When Ta6CuC3S6 (space group C2/m) is calculated with DFT-PBEsol, the electronic DOS in a window of about ±0.4 eV centered on the Fermi energy is 0.267 states/eV per atom.
When Hf4TaSe8Te2 (space group P3m1) is calculated with DFT-HSE06, the electronic DOS in a window of about ±0.4 eV centered on the Fermi energy is 0.214 states/eV per atom.
We ran WC on CaScMn2Ge2 (space group P-3m1) (++− spin pattern) and found that its electronic DOS in a window of about ±0.4 eV centered on the Fermi energy is 0.838 states/eV per atom, its spin polarization ratio near the Fermi energy is -18.72 %, its largest local magnetic moment (spin contribution) is 3.001 μB and its ΔE vs. the calculation with initially parallel spins is 29.54 meV per Mn atom.
When Ba6NiAu (space group P-31c) is calculated with DFT-r2SCAN, the electronic DOS in a window of about ±0.4 eV centered on the Fermi energy is 0.910 states/eV per atom, the GH is 7.27 GPa, the VRH Young's modulus is 18.32 GPa, the single-crystal elastic constant C11 is 21.93 GPa, the single-crystal elastic constant C12 is 7.55 GPa and the single-crystal elastic constant C13 is 6.86 GPa.
We ran rev-vdW-DF2 on TaWS2Te2 (space group P3m1) (remark: doubtful: the average over energy may be far from the value at the Fermi level itself, and can even change the other way) and found that its electronic DOS in a window of about ±0.4 eV centered on the Fermi energy is 0.512 states/eV per atom.
We ran DFT-PBEsol on Sn2Cu5S7 (space group C2) and found that its electronic DOS in a window of about ±0.4 eV centered on the Fermi energy is 0.353 states/eV per atom.
We ran TASK on In3AuAl2Sb6 (space group Pmm2) (in the In3GaAl2Sb6 lattice) and found that its electronic DOS in a window of about ±0.4 eV centered on the Fermi energy is 0.329 states/eV per atom.
When AgZnTe2 (space group Cm) is calculated with DFT-r2SCAN, the electronic DOS in a window of about ±0.4 eV centered on the Fermi energy is 0.470 states/eV per atom.
When Al5Ga3N4As4 (space group Cm) is calculated with r2SCAN+D4, the electronic DOS in a window of about ±0.4 eV centered on the Fermi energy is 0.112 states/eV per atom.
We ran TPSS on Sb2Al5P4As3 (space group R3m) and found that its electronic DOS in a window of about ±0.4 eV centered on the Fermi energy is 0.317 states/eV per atom.
We ran vdW-DF3-opt1 on ZrSi5CGe5 (space group P3m1) and found that its electronic DOS in a window of about ±0.4 eV centered on the Fermi energy is 0.459 states/eV per atom.
When Sn8GePb7 (space group P-4) is calculated with mBEEF, the electronic DOS in a window of about ±0.4 eV centered on the Fermi energy is 0.192 states/eV per atom.
We ran WC on WCo2Pt (space group I4/mmm) (at 5 GPa) and found that its electronic DOS in a window of about ±0.4 eV centered on the Fermi energy is 1.048 states/eV per atom and its largest local magnetic moment (spin contribution) is 0.649 μB.
When FeBi2 (space group I4/mcm) (spins 90° spiral) is calculated with DFT-PBEsol, the electronic DOS in a window of about ±0.4 eV centered on the Fermi energy is 1.077 states/eV per atom and the largest local magnetic moment (spin contribution) is 2.315 μB.
When Ag3GeS4 (space group Pmn21) is calculated with DFT-HSE06, the electronic DOS in a window of about ±0.4 eV centered on the Fermi energy is 0.469 states/eV per atom.
When IrCo3Ni (space group Imm2) ((010)-plane biaxial strain: +2%, cell clamped out of plane) is calculated with rVV10, the electronic DOS in a window of about ±0.4 eV centered on the Fermi energy is 1.428 states/eV per atom, the largest local magnetic moment (spin contribution) is 1.756 μB, the E(ε) − E(0) is 13.85 meV/atom and the half-trace of the in-plane stress tensor (compression negative) is 8.738 GPa.
When Mn2Pd4SiGe (space group Amm2) (spins antiparallel between neighbouring (110) planes) is calculated with DFT-PBEsol, the electronic DOS in a window of about ±0.4 eV centered on the Fermi energy is 0.483 states/eV per atom, the largest local magnetic moment (spin contribution) is 3.767 μB and the E − EFM (FM-initialized reference) is 36.86 meV per Mn atom.
We ran DFT-HSE06 on AuCu3-type LuGa3 and found that its electronic DOS in a window of about ±0.4 eV centered on the Fermi energy is 0.364 states/eV per atom.
When Ru2Co3PtAl6 (space group P4/mmm) is calculated with DFT-r2SCAN, the electronic DOS in a window of about ±0.4 eV centered on the Fermi energy is 0.431 states/eV per atom, the spin polarization ratio near the Fermi energy is 9.03 %, the GH is 113.7 GPa, the VRH Young's modulus is 286.5 GPa, the single-crystal elastic constant C11 is 306.2 GPa and the single-crystal elastic constant C12 is 142.6 GPa.
When MnFeGe2 (space group P4/mmm) (67% unlike-species pairs, P4/mmm ordering) is calculated with DFT-PBEsol, the electronic DOS in a window of about ±0.4 eV centered on the Fermi energy is 0.821 states/eV per atom, the spin polarization ratio near the Fermi energy is -29.21 % and the largest local magnetic moment (spin contribution) is 0.815 μB.
We ran MS1 on InB6N4As3 (space group Imm2) ((010)-plane biaxial strain: -2.4%, cell clamped out of plane) and found that its electronic DOS in a window of about ±0.4 eV centered on the Fermi energy is 0.056 states/eV per atom.
We ran DFT-r2SCAN on Ti4InAs3 (space group P63/mmc) ((11-20) in-plane biaxial strain of +3%) and found that its electronic DOS in a window of about ±0.4 eV centered on the Fermi energy is 0.665 states/eV per atom, its E(ε) − E(0) is 17.12 meV/atom and its half-trace of the in-plane stress tensor (compression negative) is 5.024 GPa.
When C4N5S3 (space group P-1) is calculated with DFT-r2SCAN, the electronic DOS in a window of about ±0.4 eV centered on the Fermi energy is 0.183 states/eV per atom.
When Pt4CoNi (space group P4/nmm) is calculated with DFT-r2SCAN, the electronic DOS in a window of about ±0.4 eV centered on the Fermi energy is 0.850 states/eV per atom, the spin polarization ratio near the Fermi energy is -47.62 % and the largest local magnetic moment (spin contribution) is 2.192 μB.